Formula; System; Functional; Remark; Quadrupole coupling C_Q of ¹⁷O [MHz]
amorphous InGaZnO4 of low density (5.24 g/cm³); "O atom (bonded to 1 In and 2 Ga; 3.00 Å from the defect) at an O vacancy holding one H (charge +1; as H on metal; the missing O was bonded to 1 In and 2 Zn; nearest metals In at 1.9 Å, Zn at 2.2 Å, Zn at 2.3 Å, Zn at 3.3 Å and In at 4.1 Å)"; LAK on r2SCAN geometries; "such values missed their lab check; a learned potential made the glass; includes a lasting rearrangement of the glass"; 4.55